Computed values

When monoclinic Tl2Fr2I3Br (Pm) (+2% [001] uniaxial strain) is calculated with rVV10, the calculated Eg is 2.62 eV.
We ran MEAM (force field) on tetragonal NiMn2Cr (P4/mmm) (+1.5% [100] uniaxial strain) and found that its E_strained − E_unstrained is -0.280 meV/atom and its tension-positive uniaxial stress is -0.573 GPa.
When orthorhombic In5Hf (Cmmm) is calculated with PET-MAD-S 1.6 (machine-learned potential), the frequency of the lowest Γ-point optical mode (negative values denote imaginary frequencies) is 39.36 1/cm.
We ran PET-MAD-S 1.6 (machine-learned potential) on cubic Hf3CuN4 (Pm-3m) and found that its speed of sound (longitudinal, polycrystalline) is 6.248 km s⁻¹, its transverse sound velocity vt of the polycrystalline aggregate is 3.538 km s⁻¹ and its Debye temperature ΘD from the average sound velocity is 524.5 K.
When cubic HgV3 (Pm-3n) is calculated with HISS (remark: doubtful), the average volume per atom is 16.5 A^3/atom.
When monoclinic PbTi10Si (C2/m) is calculated with r2SCAN, the crystal density is 5.752 g cm⁻³, the average distance from each atom to its closest neighbor is 2.768 Å, the lattice parameter a is 8.040 Å, the lattice constant b is 7.849 Å, the c is 6.836 Å and the β (conventional cell) is 107.1 °.
When rhombohedral Ba4N2FCl (R-3m) is calculated with HSE06, the elastic constant C13 is 29.30 GPa, the elastic constant C33 is 76.14 GPa, the elastic constant C44 is 20.18 GPa, the Poisson's ratio νH in the Hill approximation is 0.298, the speed of sound (longitudinal, polycrystalline) is 3.808 km s⁻¹ and the transverse sound velocity vt of the polycrystalline aggregate is 2.042 km s⁻¹.
When monoclinic Mo2TaN (C2/m) (keeping the TaV2N lattice) is calculated with PBEsol (remark: without LO-TO splitting), the ω_max(Γ) is 850 1/cm.
When Ba2ZnSn (Fm-3m) is calculated with PBEsol+D3(BJ), the Hill-averaged shear modulus GH is 18.80 GPa, the Hill-averaged Young's modulus is 47.27 GPa, the elastic constant C11 is 48.23 GPa, the elastic constant C12 is 24.62 GPa, the elastic constant C44 is 25.68 GPa and the Poisson's ratio νH in the Hill approximation is 0.258.
When tetragonal BeBa2N2 (I4/mmm) (uniaxial [100] strain of +1.5%, laterally clamped) is calculated with mBEEF, the calculated Eg is 1.37 eV.
We ran optB86b-vdW on monoclinic SnPb2MgTeS3 (Pm) (remark: doubtful: it includes the strain energy of another functional's geometry) and found that its heat of formation is -0.73 eV/atom.
When tetragonal FeEuGe3 (I4mm) is calculated with SevenNet-l3i5 (machine-learned potential), the frequency of the lowest Γ-point optical mode (negative values denote imaginary frequencies) is 76.20 1/cm.